Computed values

Q: What does r2SCAN+D3(BJ) give for Cu2HgSiSTe3 in Cm, No. 8 (remark: doubtful: it includes the strain energy of another functional's geometry)?
A: The E_form is -0.22 eV per atom.

Task: estimate the DFT-r2SCAN result for MnSb2 (manganese diantimonide) in I4/mcm, No. 140.
Answer: calculated electronic band gap 0.00 eV

Task: estimate the DFT-PBEsol result for BaGa2Te4 in P4/nbm, No. 125.
Answer: second-order elastic constant C33 57.87 GPa, second-order elastic constant C44 13.11 GPa, νH 0.266, longitudinal sound speed in the polycrystalline material 2.768 km s⁻¹, isotropic aggregate VS 1.564 km s⁻¹ and elastic-constant Debye temperature TD 160.4 K

Q: What does DFT-PBEsol give for ordered Zn0.25Hg0.75S0.25Se0.5Te0.25 in Pmm2, No. 25?
A: The volume per atom is 27.3 Å³ per atom.